Hf2MoIn (space group P4/mmm), (001) surface by r²SCAN → adsorption energy of O by r2SCAN -2.72 eV, adsorption energy of C by r2SCAN 0.46 eV, adsorption energy of C less that of O by r2SCAN 3.173 eV
CrCoPt2 (space group P4/mmm), (111)-oriented surface by r²SCAN → adsorption energy of O by r2SCAN -0.37 eV, adsorption energy of C by r2SCAN 2.48 eV, adsorption energy of C less that of O by r2SCAN 2.85 eV
W2AlSi3 (space group P4mm), (001)-oriented surface by r²SCAN → adsorption energy of O by r2SCAN -1.38 eV, adsorption energy of C by r2SCAN 1.46 eV, adsorption energy of C less that of O by r2SCAN 2.84 eV
Co2GaAl (space group P4/mmm), (110) surface by r²SCAN → adsorption energy of O by r2SCAN -0.66 eV, adsorption energy of N by r2SCAN -0.30 eV, adsorption energy of N less that of O by r2SCAN 0.362 eV
YScZr8N10 (space group P4/m), (310) surface by r²SCAN → adsorption energy of O by r2SCAN -1.583 eV
ScMgCd14 (space group P4/mmm), (101)-oriented surface, slab: large by r²SCAN → adsorption energy of O by r2SCAN -1.30 eV
LaMnCuP2 (space group I-4m2), (001)-oriented surface, slab: large by r²SCAN → adsorption energy of O by r2SCAN -1.07 eV
L10 FeNi (space group P4/mmm), (101)-oriented surface by r²SCAN → adsorption energy of O by r2SCAN -0.742 eV